Compound  Space group  System  Functional  Remark  Result
Si(111) with a monolayer of Cl in on-top sites (one per top-layer Si)  -  one impact of a neutral 50 eV Ar atom, θ = 0°, impact point 0.1 Å from the uppermost Si atom, impact parameter 0.10 Å to an Cl at +2.1 Å and 0.10 Å to an Si at 0 Å relative to the top, T<sub>s</sub> = 0 K, at the instant of maximum projectile force  r2SCAN molecular dynamics  one trajectory, not a mean  force on the incident particle 79.8 eV/Å; projectile–Cl nearest-neighbor distance 1.34 Å; kinetic energy carried by the projectile 12.19 eV
C diffusion along the coincidence interface of Mo(001) with TiN(001)  -  near-coincidence 8:9 cell, rotated through 45°, TiN layer under -0.7% and -0.7% in-plane strain  RPBE  the same calculation in r2SCAN missed its lab check; an idealized interface  total activation energy for diffusion along [010] 2.08 eV; total activation energy for diffusion along [-100] 2.08 eV; activation energy in the easiest direction minus the bulk value 0.84 eV; activation energy of the triple product sδD_gb minus that of bulk diffusion (easiest direction) -1.21 eV
H-free amorphous silicon oxycarbide with 9 at.% C (Si<sub>42</sub>C<sub>10</sub>O<sub>64</sub> model)  -  reaction Si-C + HBr → Si-Br + H-C of one molecule with one Si-C bond, for a representative 1.85 Å bond between the Si under attack (bound to 3 O, 1 C) and the leaving-group C (bound to 4 Si, at 106°, 114° and 122° to the bond)  r2SCAN on r2SCAN+rVV10 geometries  the same calculation in r2SCAN+rVV10 missed its lab check on reaction energies; the glass is a bond-switching model  E(product) − E(empty glass) − E(free molecule) 0.16 eV
non-crystalline InGaZnO<sub>4</sub> formed by cooling at 3 kelvin per picosecond  -  Zn atom (bonded to 4 O; 3.30 Å from the defect) at an O vacancy (charge +2; the missing O was bonded to 2 In and 2 Zn; nearest metals Zn at 2.1 Å, In at 2.2 Å, In at 2.3 Å, Zn at 2.5 Å and Ga at 2.7 Å)  r2SCAN  not checked against measurements; a learned potential made the glass; includes a lasting rearrangement of the glass; without the cell's charged background, about 0.2 eV higher per unit of positive charge; with the core hole its sign may differ  initial-state ΔBE(Zn 1s) vs. the Zn mean in the defect-free film -0.44 eV; ΔE<sub>B</sub>(Zn 1s, initial state) with respect to the same site in the defect-free cell 0.33 eV
normal near-interface Ge-Ge bond with H introduced at the site in model 2 of the GeO<sub>2</sub>/Ge(001) stack  -  d<sub>int</sub> = 0.0 Å (in Ge, from interface #1)  HISS  one site in one model; shallow levels aren't counted; the passivant doesn't stay bonded at the defect  stable charge q for E<sub>V</sub> ≤ E<sub>F</sub> ≤ E<sub>C</sub> of Ge 1 e
transfer of one chlorine atom from AlCl3* to the surface, leaving AlCl2*, on Br-modified Al3Sc(111) (Al/Sc-terminated, 7.7 preadsorbed Br/nm²)  -  1.16 nm² of surface per periodic cell  r2SCAN+rVV10//rev-vdW-DF2  the same calculation in rev-vdW-DF2 missed its lab check on clean surfaces' barriers; the saddle has no imaginary mode on a rigid slab  activation energy (E<sub>a</sub>) relative to the adsorbed reactant state 1.15 eV; TS energy vs. gas-phase reactant 0.46 eV
non-crystalline Ga-Zn oxide of metal composition Ga:Zn = 1:1  -  O atom (bonded to 2 Ga and 1 Zn; 3.20 Å from the defect) at an O vacancy (charge 0; the missing O was bonded to 2 Ga and 1 Zn; nearest metals Ga at 1.5 Å, Ga at 1.7 Å, Zn at 2.5 Å, Ga at 3.5 Å and Ga at 3.8 Å)  r2SCAN  not checked against measurements; a learned potential made the glass; with the core hole its sign may differ  initial-state ΔBE(O 1s) vs. the O mean in the defect-free film 0.10 eV; ΔE<sub>B</sub>(O 1s, initial state) with respect to the same site in the defect-free cell -0.14 eV
methyl alcohol adsorbed on a bare (100)-oriented NiO substrate  -  non-dissociative adsorption, θ = 0.73 nm⁻²  RPBE-D3//r2SCAN+rVV10  not checked against measurements; no Hubbard U  E<sub>slab</sub>+ads − E<sub>slab</sub> − E<sub>ads</sub>,free -0.65 eV
reaction Ni(CH2CHCH2)(Cp)* → Ni(Cp)* + CH2CHCH2* on Ni-terminated δ-Ni2Si(100) (axes b < a < c) precovered with 13.4 Si per nm²  -  supercell area of 1.05 nm²  r2SCAN+rVV10//rev-vdW-DF2  the same calculation in rev-vdW-DF2 missed its lab check on clean surfaces' barriers; the surface itself rearranges; it binds differently on the clean surface; the clean surface's value is doubtful; the top lies below the separated reactants or products  transition-state energy relative to that on the clean surface, both referenced to the gas phase 0.59 eV
α-cristobalite SiO2(101) with 4.9 single silanols per nm²  -  band of the O-H stretch of hydrogen-bonded OH bonded to Si (one mode per cell) at the reacting site before the step O-HfCl3* + iPrOH → O-HfCl2(OiPr)* + HCl (earlier: HfCl4 binds at O-H and loses Cl as HCl), 1.6 nm² cell  r2SCAN+rVV10  such values missed their lab check in r2SCAN+rVV10; rough for a hydrogen-bonded group  anharmonic vibrational frequency in the Morse approximation 3417 cm⁻¹
4H-SiC  P6<sub>3</sub>mc  complex formed by a titanium atom occupying a silicon lattice site and a vacant silicon site, on a hexagonal Si lattice site and a quasi-cubic Si lattice site, respectively, total spin moment 2 μB in the -2 charge state and 1 μB in the -3 charge state  HSE06  -  configuration coordinate displacement ΔQ for the -2/-3 transition 1.05 amu^½ Å; maximum ionic displacement between the -2 and -3 charge states 0.08 Å
reaction HCOOH* → HCO* + OH* on Mo(110) precovered with 2.3 (EtCp) per nm²  -  supercell area of 1.75 nm²  rev-vdW-DF2  this method missed its lab check on clean surfaces' barriers; any barrier to entering the layer is left out  TS energy vs. gas-phase reactant -1.12 eV